- Ho3Pd2Ga9 in Immm, orthorhombic: DFT (r2SCAN) palladium electric field gradient (Vzz) 1.51 ×10²¹ V/m², ηQ(Pd) 0.56, Pd quadrupolar coupling magnitude 24.2 MHz, highest ν_NQR(Pd) 6.87 MHz